Computed values

We ran HSE06 on PdP2 in C2/c and found that its computed bandgap energy is 1.00 eV. As measured, it has a band gap of 0.65 eV. When BaP3 in P21/c is calculated with Boltzmann equation in r²SCAN+rVV10, the orientation-averaged phonon thermal conductivity at 300 K from r²SCAN Boltzmann transport calculations is 1.84 W m⁻¹ K⁻¹.